Calculated properties

Formula; Case; Functional; Result
LuAuSn; (110)-oriented slab, roughly 7 Å in thickness, outermost Au sites occupied by Hg; r²SCAN; work function φ 4.36 eV
BiInBr6; Bi_In⁰ defect in a sheet, supercell of 32 atoms at an in-plane biaxial strain of +2.4%, chemical potentials of the pure elements; PBE+D3; E_form 0.51 eV